Calculated properties

formula & space group & system & theory & electronic density of states near the Fermi level (within about 0.2 eV) [states/eV per atom] \\
\hline
(1 1 0) LaYGa$_2$ surface & P4/mmm & 15.3 Å film & PBEsol & 0.571 \\
(1 0 0) Cu$_7$GaSi$_2$ surface & I4/mmm & 5.9 Å film & r2SCAN & 0.286 \\
Ir3Rh5 & P4/mmm & (110) surface, 5.7 Å film & HISS & 0.914 \\
(11-20) Ta$_4$GaAlC$_2$ surface & P-6m2 & 4.6 Å film & r2SCAN & 0.325 \\